* GeSi2 (P-3m1, #164), phosphorus-for-germanium substitution (next to 4 Ge), 1-in-16 replacement: OFR2 (remark: doubtful: it includes the strain energy of another functional's geometry) substitution energy 0.40 eV
* Ag3PS4 (Pmn21), Mg substituting for P, 1 in 4: LDA (remark: doubtful: it includes the strain energy of another functional's geometry) substitution energy 0.77 eV
* BaPt4In6 (P-6m2, #187), gallium-for-indium substitution (12-fold site), 1-in-18 replacement: HSE06 substitution energy 0.04 eV
* ordered PbSnSe0.5Te1.5 (P1, #1), chlorine-for-selenium substitution, 1-in-4 replacement: HSE06 (remark: doubtful: it includes the strain energy of another functional's geometry) substitution energy 0.17 eV